When M'-type LuTaO4 (ε_biax = +1% in the (001) plane) is calculated with DFT (PBEsol), the longest Lu–neighbour distance in the first coordination sphere is 2.561 Å and the strain component in the direction normal to (001) is -0.627 %. When orthorhombic LaLuO3 (under uniaxial strain of +1% in the [001] direction) is calculated with DFT (PBEsol), the longest Lu–neighbour distance in the first coordination sphere is 2.220 Å.